## low-density amorphous structure of InGaZnO4 at 5.53 grams per cubic centimetre, O atom (bonded to 2 In and 1 Zn; 2.74 Å from the defect) at interstitial H (charge -1; as a hydroxyl; nearest metals Ga at 2.4 Å, In at 2.6 Å, In at 2.8 Å, Ga at 2.8 Å and In at 2.8 Å)
HSE06 on r²SCAN geometries results
remark: such values missed their lab check; a learned potential made the glass; the structure isn't a minimum in HSE06; metals trap two of the electrons, and in HSE06 such forms are almost never as stable as charge +1; includes a lasting rearrangement of the glass
oxygen-17 quadrupolar coupling C_Q: 4.66 MHz